Compound, Space group, Case, Theory, Remark, Ionization energy [eV], measured
TlI, "Cmcm, orthorhombic", "2D sheet, 2 monolayers", HSE06@PBE, -, 5.51, TlI (Cmcm): ionisation energy = 5.6 eV (p-type)
In4NAs3, "R3m, rhombohedral", "(11-20)-oriented surface, film thickness 10.2 Å", LDA, -, 5.11, -
Ga4TeSe3, "P2/m, monoclinic", "2D sheet, 2 monolayers", r²SCAN, -, 5.68, -
TiO2, "P3_121, trigonal", "(10-11)-oriented surface, film thickness 7.8 Å", GGA-PBEsol, -, 7.92, "TiO2 (anatase, I41/amd): ionisation energy = 7.3 eV (valence band maximum relative to vacuum)"
ferroelectric LiTaO3, "R3c, rhombohedral", "(11-20)-oriented surface, film thickness 10.3 Å", GGA-PBE, -, 6.90, -
PbBrI, "P3m1, trigonal", "2D sheet, 1L", WC, doubtful, 6.60, -
CdSiAs2, "R3m, rhombohedral", "(11-20)-oriented surface, film thickness 4.2 Å", LDA, -, 5.46, -
SnSSe, "P3m1, trigonal", "2D sheet, 1L", HSE, doubtful, 6.83, -